At the DFT-PBEsol level, a Ba substitutional on Nb in CuAu-type IrNb (1-in-16 replacement) shows a near-Fermi-level density of states (DOS, window half-width ≈ 0.4 eV) of 0.793 states/eV per atom.
According to DFT-PBEsol, a neutral C vacancy (site 2 of 3) in Zr4NbC5 (R-3m) (30-atom cell) has a near-Fermi-level density of states (DOS, window half-width ≈ 0.4 eV) of 0.251 states/eV per atom.
At the WC level, InZr3C (Cmcm, #63) shows a near-Fermi-level density of states (DOS, window half-width ≈ 0.4 eV) of 0.691 states/eV per atom.
According to DFT-HSE06, a Cd substitutional on In (site 2 of 3) in In5Se6 (C2/m, #12) (1-in-15 replacement) has a near-Fermi-level density of states (DOS, window half-width ≈ 0.4 eV) of 0.196 states/eV per atom.